Computed values

At the DFT-PBE level, VNb2TaC4 (space group No. 160) (+1.5% strain applied along the [0001] axis) shows an electronic DOS in a window of about ±0.2 eV centered on the Fermi energy of 0.411 states/eV per atom, a ΔE vs. the undeformed cell of 3.179 meV/atom and a uniaxial stress σ (positive in tension) of 6.508 GPa. According to PW91, ordered W0.5Mo0.5 (space group No. 67) (ε_biax = +1.5% in the (001) plane) has an electronic DOS in a window of about ±0.2 eV centered on the Fermi energy of 0.560 states/eV per atom and a Fermi-surface average of vF of 7.374 10⁵ m/s. According to TPSS, MnS (space group No. 194) (at p = 7.5 GPa) has an electronic DOS in a window of about ±0.2 eV centered on the Fermi energy of 0.390 states/eV per atom, a Fermi-surface average of vF of 2.729 10⁵ m/s and a maximum site-projected spin moment of 2.476 μB. In the lab, MnS (α, Fm-3m) at ambient pressure shows an ordered moment of 5 μB (for Mn, low temperature, neutron diffraction). According to SCAN, SiC (space group No. 44) has an electronic DOS in a window of about ±0.2 eV centered on the Fermi energy of 0.179 states/eV per atom. At the vdW-DF2 level, ordered Zr0.25Hf0.75Si (space group No. 25) shows an electronic DOS in a window of about ±0.2 eV centered on the Fermi energy of 0.427 states/eV per atom. According to DFT-r2SCAN, Ir3NiGe2Si2 (space group No. 6) has an electronic DOS in a window of about ±0.2 eV centered on the Fermi energy of 0.250 states/eV per atom. According to DFT-r2SCAN, ZrV4N5 (space group No. 71) (+1.2% strain applied along the [100] axis) has an electronic DOS in a window of about ±0.2 eV centered on the Fermi energy of 0.675 states/eV per atom and a uniaxial stress σ (positive in tension) of 4.497 GPa. According to DFT (LDA), Hf2TiRuN4 (space group No. 47) has an electronic DOS in a window of about ±0.2 eV centered on the Fermi energy of 0.485 states/eV per atom. At the DFT-PBEsol level, PtPd2NiSi4 (space group No. 6) (ε_biax = -2% in the (010) plane) shows an electronic DOS in a window of about ±0.2 eV centered on the Fermi energy of 0.248 states/eV per atom, a ΔE vs. the undeformed cell of 6.827 meV/atom and a mean in-plane stress (negative in compression) of -3.862 GPa. According to PBE+D3, CdSnS3 (space group No. 160) (-1.5% strain applied along the [1-100] axis) has an electronic DOS in a window of about ±0.2 eV centered on the Fermi energy of 0.248 states/eV per atom. According to DFT-r2SCAN, AuSn8Sb (space group No. 21) (remark: doubtful: the k-mesh, or the interpolation on it, may be too coarse) has an electronic DOS in a window of about ±0.2 eV centered on the Fermi energy of 0.502 states/eV per atom. According to DFT-PBE, Ba2ZrTiSe6 (space group P-3m1) (at 1.5 GPa) has an electronic DOS in a window of about ±0.2 eV centered on the Fermi energy of 0.310 states/eV per atom.